DFT results

Q: What does HSE06 give for SrAlInGe2O8 in P3 (remark: doubtful: it includes the strain energy of another functional's geometry)?
A: The excess enthalpy over a mechanical mixture of P-3 SrAl2Ge2O8 and P-3 SrIn2Ge2O8 is 28.22 meV/atom.

Task: estimate the TASK result for a 2D slab of O3-NiO2 (2 ML).
Answer: EA 6.94 eV

Task: estimate the PBEsol result for tetragonal silver cadmium thallium sulfide AgCd2TlS4 in I-42m.
Answer: formation enthalpy -0.38 eV per atom

Q: What does HSE06 give for As-site Sc in cubic Ag3AsO4 in P-43n (1-in-4 replacement)?
A: The substitution energy is -0.41 eV.